{"compound": "dissociation of MoO2Cl2* into MoOCl2* and O* on the Si-terminated (112) surface of tetragonal MoSi2 precovered with 16.9 Si/nm²", "system": "A = 1.24 nm²", "method": "rev-vdW-DF2", "remark": "this method missed its lab check on clean surfaces' barriers; the layer has a lower arrangement that the search missed; the saddle has no imaginary mode on a rigid slab; the surface itself rearranges; counts from the reactant's rearranged layer; the top may be too high, as its layer is in a higher form than the reactant's; the saddle is mainly another motion than the bond's breaking; further bonds break past the saddle", "energy of the transition state relative to the gas-phase reactant [eV]": -2.16}
{"compound": "Ba-substituted perovskite SrTiO3 (1 Ba on Sr sites per 4 formula units)", "system": "(110) film clamped to the lattice of SrRuO3, space group Pm, pseudocubic axes a ≤ b", "method": "PBEsol", "remark": "not checked against measurements; functionals give different space groups; for one orientation of the dopants; omits the quantum motion that keeps real SrTiO3 non-polar; includes local shifts around the defects", "mean polar displacement of Ti along a [Å]": 0.071, "mean polar displacement of Ti along b [Å]": 0.071, "mean polar displacement of Ti along c [Å]": 0.029}
{"compound": "clean Mo(110) vs. a-Si3N4, σ(NH2) = 4.3 nm⁻², σ(NH) = 4.3 nm⁻²", "system": "initial uptake of MoCl5 after the inhibitor ethanol (100 Pa; a full layer wherever it stays), under 10 Pa of precursor", "method": "transition-state theory on rev-vdW-DF2//r2SCAN+rVV10 (no better than guessing on published processes)", "remark": "this method missed its lab check on sticking probabilities; first steps on ideal surfaces, not a film's selectivity; one patch of a glass that a learned potential made; the limits are for a further step that takes 1 s or no time; the slab has a lower form; this approach missed its lab check on selectivity; uptake on Mo(110) is rough; uptake on Si3N4 is rough", "lower limit of log10 of the uptake rate on Mo(110) over that on Si3N4 (550 °C)": 0.3, "upper limit of log10 of the uptake rate on Mo(110) over that on Si3N4 (550 °C)": 1.4}
{"compound": "cleavage of the Si–Si bond in the Si cluster model SiH2(SiH3)-SiH3 by aqueous F⁻", "system": "3 additional explicit water molecules, 1 M etchant, associative mechanism", "method": "PBE0-D3(BJ)/SMD//B3LYP-D4", "remark": "this method missed its lab check; rough, as its top isn't a saddle", "Gibbs energy barrier at 25 °C (largest rise from the reactants or any minimum reached first) [kJ/mol]": 107.7, "log10 of the Eyring rate per bond in s⁻¹ (25 °C, 1 mol/L of etchant)": -6.1}
{"compound": "rutile TiO2 with 2 V for Ti and 2 N for O in 8 formula units", "system": "lowest arrangement found, stress-free, space group P1, the ideal rutile cell's axes a ≤ b", "method": "PBEsol on r2SCAN+rVV10 geometries", "remark": "not checked against measurements", "mean Born effective charge of V along a [e]": 5.57, "mean Born effective charge of V along b [e]": 5.46, "mean Born effective charge of V along c [e]": 6.24, "mean Born effective charge of Ti along a [e]": 6.09, "mean Born effective charge of Ti along b [e]": 6.01, "mean Born effective charge of Ti along c [e]": 7.14}
{"compound": "a-InGaZnO4 cooled at a rate of 270 × 10¹² K/s", "system": "Zn atom (bonded to 4 O; 3.94 Å from the defect) at interstitial H (charge -1; as H on metal; nearest metals Zn at 1.6 Å, In at 1.8 Å, Ga at 2.5 Å, Zn at 3.0 Å and In at 3.2 Å)", "method": "r2SCAN", "remark": "not checked against measurements; a learned potential made the glass; usually not the lowest form at this charge; without the cell's charged background, about 0.2 eV higher per unit of positive charge; with the core hole its sign may differ", "initial-state Zn 1s binding-energy shift (relative to its element's mean in the defect-free film) [eV]": -0.55, "initial-state Zn 1s binding-energy shift (relative to the same atom without the defect) [eV]": -0.07}
{"compound": "AlMe3 adsorbed on hydroxylated β-Ga2O3(010), with 5.8 terminal OH and 5.8 bridging OH per nm²", "system": "non-dissociative adsorption, θ = 0.73 nm⁻²", "method": "RPA+rSE@PBEsol//r2SCAN+rVV10", "remark": "not checked against measurements; counts from the monomer, though the vapour can be largely dimers; at best metastable, as a reacted form is lower in r2SCAN+rVV10", "adsorption energy (negative if bound) [eV]": -1.48}
{"compound": "an adatom of Ti on free-standing monolayer 2H-MoTe2", "method": "HSE06", "remark": "the same atoms are lower as another defect; may be a broken-symmetry spin state; such sites, shapes and spins missed their lab check", "net spin moment (charge -1) [μB]": 3}
{"compound": "Ta2C", "space_group": "P-3m1", "system": "interstitial hydrogen (H_i) diffusion, in the (001) plane, along the overall fastest direction, excluding tunneling, 1 bar H2 atmosphere, hypothetical dilute solution without compound formation", "method": "RPBE + harmonic transition-state theory on rescaled r2SCAN geometries and vibrations", "remark": "not checked against measurements", "log10 of the permeability in atoms/(m s) (100 °C)": 14.1, "log10 of the permeability in atoms/(m s) (400 °C)": 16.3, "log10 of the permeability in atoms/(m s) (800 °C)": 17.3}
{"compound": "the gas-phase dissociative ionization e⁻ + HfCl3(NCO) → HfCl3⁺ + NCO + 2 e⁻", "method": "B2GP-PLYP-D3(BJ)//ωB97X-D3(BJ)", "remark": "not checked against measurements", "thermochemical threshold energy at 0 K [eV]": 13.38}
{"compound": "As-site-doped InAs (F-43m) with 2.8×10²⁰ Si atoms per cm³ (1.56% of that sublattice)", "system": "ordered neutral dopants, r2SCAN+rVV10 lattice parameters of the pristine host, spin-orbit coupling neglected", "method": "TASK on r2SCAN geometries", "remark": "not checked against measurements", "dopant scattering potential for holes (rms matrix element times cell volume, between states 0.45 Å⁻¹ apart and 0.17 eV from the band edge) [eV Å³]": 67}
{"compound": "elementary step AlH(CH3)2F* + TaF4* → Al(CH3)2F* + TaHF4* on Al-terminated Al3Ta(110)", "method": "r2SCAN+rVV10//rev-vdW-DF2", "remark": "this method puts whole depositions too far uphill", "reaction energy (each species adsorbed separately) [eV]": -0.27}
{"compound": "gas-phase reaction ZrCp2Me2 + NH3 → ZrCpMe2(NH2) + CpH", "method": "ωB97M(2)//PBE0-D3(BJ)", "remark": "not checked against measurements", "reaction enthalpy at 298 K [kJ/mol]": 119.9}
{"compound": "amorphous In-Ga-Zn oxide (In:Ga:Zn = 1:3:6)", "system": "O atom (bonded to 1 In, 1 Ga and 2 Zn; 3.65 Å from the defect) at interstitial H (charge +1; as a hydroxyl; nearest metals Zn at 2.5 Å, Zn at 2.5 Å, Zn at 2.5 Å, In at 2.6 Å and Zn at 3.1 Å)", "method": "r2SCAN", "remark": "not checked against measurements; a learned potential made the glass; without the cell's charged background, about 0.2 eV higher per unit of positive charge; with the core hole its sign may differ", "initial-state O 1s binding-energy shift (relative to its element's mean in the defect-free film) [eV]": 0.62, "initial-state O 1s binding-energy shift (relative to the same atom without the defect) [eV]": 0.10}
{"compound": "α-quartz SiO2", "system": "nitrogen replacing oxygen paired with gallium replacing silicon, charge -1, spin 1/2, about C1 symmetry, nucleus: Si with 3 O at 1.62 to 1.63 Å and 1 N at 1.69 Å, 1.69 Å from the atom with the most spin", "method": "r2SCAN on HSE06 geometries", "net spin on the atom (in its Voronoi cell) [electrons]": 0.015}
{"compound": "one Pd atom on free-standing monolayer 1T-HfS2 with one S vacancy in the upper face", "system": "where it lands from above", "method": "r2SCAN+rVV10", "remark": "this method missed its lab check", "height above the sheet's mid-plane [Å]": 1.59}
{"compound": "gaseous SiH3Me", "system": "name: methylsilane", "method": "ωB97M-V//ωB97X-D3(BJ)", "remark": "not checked against measurements", "vertical ionization energy [eV]": 11.69, "adiabatic ionization energy [eV]": 10.42}
{"compound": "gaseous Hf(OtBu)3", "system": "name: tris(tert-butoxo)hafnium", "method": "binary-encounter-Bethe (BEB) theory on Hartree-Fock orbitals with an ωB97M-V threshold", "remark": "not checked against measurements; Hartree-Fock's electronic state may differ from DFT's", "peak total electron-impact ionization cross section [Å²]": 39.6, "electron energy at the peak of the ionization cross section [eV]": 78}
{"compound": "a 5-atom Co cluster on Ag(111)", "system": "unreacted with the surface", "method": "RPBE", "remark": "the same calculation in r2SCAN+rVV10 missed its lab check", "energy of the heaped or upright form less the flat-lying form [eV]": -0.39}
{"compound": "gaseous ReS2", "system": "name: rhenium disulfide", "method": "ωB97M-V//ωB97X-D3(BJ)", "remark": "not checked against measurements; a ground state's spin is unsure", "adiabatic ionization energy [eV]": 8.48}
{"compound": "gas-phase dissociative ionization e⁻ + Ni(dmap) → Ni + dmap⁺ (rearranged) + 2 e⁻", "system": "dmap: 1-dimethylamino-2-propoxo", "method": "r2SCAN-D4//ωB97X-D3(BJ)", "remark": "not checked against measurements; the double hybrid and the other functionals disagree; an electronic state is unsure", "thermochemical threshold energy at 0 K [eV]": 8.70}
{"compound": "hydroxylated MgO(111) whose bridging OH density is 13.1 nm⁻²", "system": "reaction OH* + CF3COOH → O2CCF3* + H2O (surface group's replacement), surface supercell of 0.91 nm²", "method": "ωB97M-V//r2SCAN+rVV10", "remark": "not checked against measurements; a barrierless path may exist; a higher saddle may lie on the way; a lower path may exist; the saddle covers only a later part of the step; the saddle may be that of another motion", "activation barrier (from the start of the path) [eV]": 1.00, "transition-state energy (relative to the separated reactants) [eV]": -0.15, "reverse barrier (from an intermediate) [eV]": 1.17}
{"compound": "non-crystalline Ga-Zn oxide of metal composition Ga:Zn = 5:1", "system": "O atom (neighbours Ga at 1.84 Å (which has 4 O), Ga at 1.89 Å (3 O), Ga at 1.94 Å (5 O); 2.78 Å from the defect) at an O vacancy (charge +1; the missing O was bonded to 3 Ga; nearest metals Ga at 1.6 Å, Ga at 2.3 Å, Ga at 2.5 Å, Ga at 2.9 Å and Ga at 3.3 Å)", "method": "r2SCAN", "remark": "not checked against measurements; a learned potential made the glass; it may ionize in a larger cell; this form is never the stable one in HSE06", "isotropic ¹⁷O hyperfine coupling [MHz]": -70.6, "principal ¹⁷O hyperfine value (smallest in size) [MHz]": -64.4, "principal ¹⁷O hyperfine value (middle in size) [MHz]": -64.7, "principal ¹⁷O hyperfine value (largest in size) [MHz]": -82.7}
{"compound": "an isolated pair of neutral Ag and Tl atoms", "system": "lowest electronic state found, spin-unrestricted", "method": "scalar-relativistic CCSD(T)", "remark": "unlike r2SCAN's", "net number of unpaired spins (1.6 Å apart)": 0.00}
{"compound": "Si", "space_group": "Fd-3m", "system": "tensile axis ∥ [221], all other σij = 0", "method": "r2SCAN", "distance between the Si-Si neighbours that the load stretches most (at 12.5% tensile strain) [Å]": 2.554, "distance between the Si-Si neighbours that the load stretches most (at 15% tensile strain) [Å]": 2.599, "distance between the Si-Si neighbours that the load stretches most (at 17.5% tensile strain) [Å]": 2.645, "distance between the Si-Si neighbours that the load stretches most (at 20% tensile strain) [Å]": 2.696, "distance between the Si-Si neighbours that the load stretches most (at 22.5% tensile strain) [Å]": 2.740, "distance between the Si-Si neighbours that the load stretches most (at 25% tensile strain) [Å]": 2.802}
{"compound": "amorphous In-Ga-Zn oxide (In:Ga:Zn = 4:1:1)", "system": "In atom (neighbours O at 2.12, 2.19, 2.20, 2.28, 2.30 and 2.31 Å; nearest metal Ga at 3.13 Å; 3.01 Å from the defect) at interstitial H (charge 0; as H on metal; nearest metals In at 2.2 Å, In at 2.6 Å, Ga at 2.6 Å, In at 2.7 Å and In at 3.0 Å)", "method": "HSE06 on r2SCAN geometries", "remark": "a learned potential made the glass; the structure isn't a minimum in HSE06; this method's Ga and In couplings were 30 to 70% too small in two measured radicals; the isotropic part lacks core polarization; this form is never the stable one in HSE06", "isotropic ¹¹⁵In hyperfine coupling [MHz]": -30.6, "principal ¹¹⁵In hyperfine value (smallest in size) [MHz]": -30.3, "principal ¹¹⁵In hyperfine value (middle in size) [MHz]": -30.7, "principal ¹¹⁵In hyperfine value (largest in size) [MHz]": -30.8}
{"compound": "the gas-phase reaction Te(NEtMe)2 → Te(NHMe)(NEtMe) + C2H4", "method": "CCSD(T)//PBE0-D3(BJ)", "remark": "not checked against measurements", "reaction enthalpy at 298 K [kJ/mol]": 77.7}
{"compound": "amorphous In-Ga-Zn oxide (In:Ga:Zn = 1:4:1)", "system": "In atom (with a share of the trapped electrons; neighbours O at 2.10, 2.13 and 2.59 Å; nearest metal In at 2.88 Å; 2.77 Å from the defect) at interstitial H (charge -1; as a hydroxyl; nearest metals Ga at 2.6 Å, In at 2.7 Å, In at 2.8 Å, In at 2.9 Å and Zn at 2.9 Å)", "method": "r2SCAN ΔSCF", "remark": "not checked against measurements; a learned potential made the glass; metals trap two of the electrons, and in HSE06 such forms are almost never as stable as charge +1; includes a lasting rearrangement of the glass; without the cell's charged background, about 0.2 eV higher per unit of positive charge", "core-level In 3d binding-energy shift (relative to its element's mean in the defect-free film) [eV]": -0.32}
{"compound": "charge-compensated Sc-doped tetragonal ZrO2 (P42/nmc) with Sc on 6.25% of cation sites and vacancies on 1.56% of O sites", "system": "polar-phase (001) in-plane lattice, ε∥ = -1%, this phase in its lowest-energy epitaxial orientation, single quasirandom Zr30Sc2O63 supercell", "method": "r2SCAN", "remark": "the same calculation in r2SCAN+rVV10 missed its lab check", "mean static permittivity (at fixed strain)": 46.3, "static permittivity normal to the film (at fixed strain, with its fourfold axis in the film's plane)": 61.9, "lowest principal static permittivity (at fixed strain)": 19.1, "middle principal static permittivity (at fixed strain)": 55.6, "highest principal static permittivity (at fixed strain)": 64.2}
{"compound": "wurtzite AlN doped with 33.3% Sc on the cation sites", "system": "Al32Sc16N48 SQS (one configuration), (0001) film strained biaxially by -2%, homogeneous +P to -P or reverse switching through the layered hexagonal structure", "method": "LDA", "remark": "the same calculation in r2SCAN+rVV10 missed its lab check; real films switch at far lower fields", "intrinsic coercive field from the path's steepest slope (forward) [MV/cm]": 28.6, "intrinsic coercive field from the path's steepest slope (backward) [MV/cm]": 28.6}
{"compound": "amorphous WO3 with 4.1 OH per nm² (a model of tungsten's native oxide)", "system": "reaction Ru(C6H6)(chd) → Ru(C6H6)* + chd (Ru(C6H6)(chd) = (benzene)(1,3-cyclohexadiene)ruthenium), 1.46 nm² cell, gas at 10 Pa", "method": "transition-state theory on HSE06-D3(BJ)//r2SCAN+rVV10", "remark": "r2SCAN+rVV10 missed its lab check on sticking probabilities; a lower path may exist; from a constrained structure, not a true saddle; its electronic state is in doubt; may be too low, as electrons probably enter the slab's coarsely sampled conduction band; one patch of a glass that a learned potential made; with estimated vibrations", "log10 of the net rate per site in s⁻¹, ignoring competing reactions (150 °C)": -9.6, "log10 of the net rate per site in s⁻¹, ignoring competing reactions (250 °C)": -8.1, "log10 of the net rate per site in s⁻¹, ignoring competing reactions (350 °C)": -7.0, "log10 of the net rate per site in s⁻¹, ignoring competing reactions (450 °C)": -6.2}
{"compound": "the reaction Ir(CH2CHCH2)(CO)3(g) + 1/2 H2(g) → Ir(s) + CH3CHCH2(g) + 3 CO(g)", "method": "r2SCAN+rVV10//rev-vdW-DF2", "remark": "this method missed its lab check, putting depositions too far uphill", "electronic reaction energy [eV]": 1.48, "reaction free energy with each gas at 1 bar (200 °C) [eV]": -0.37, "reaction free energy with each gas at 1 bar (300 °C) [eV]": -0.74, "reaction free energy with each gas at 1 bar (400 °C) [eV]": -1.10}